[HSE] diamond cubic Si, point defect Co(i), charge 0, spin 1/2, about D3d symmetry, nucleus: Si with 4 Si at 2.33 to 2.36 Å, 4.49 Å from the atom with the most spin, mean of 6 alike (remark: not HSE06's ground state; the isotropic part lacks core polarization): isotropic ²⁹Si hyperfine coupling a = -2.22 MHz, axial ²⁹Si hyperfine coupling b (A∥ = a + 2b) = -0.44 MHz
[r²SCAN on HSE06 geometries] 4H-SiC in P63mc, Mg on Si's site next to vanadium (V, which isn't a vacancy) on Si's site, 4H polytype, charge 0, spin 1/2, on the hexagonal site of Si and the quasi-cubic site of Si, about C1 symmetry, nucleus: Si with 4 C at 1.86 to 1.89 Å, 1.86 Å from the atom with the most spin (remark: the isotropic part lacks core polarization): isotropic ²⁹Si hyperfine coupling a = 23.2 MHz, axial ²⁹Si hyperfine coupling b (A∥ = a + 2b) = 0.16 MHz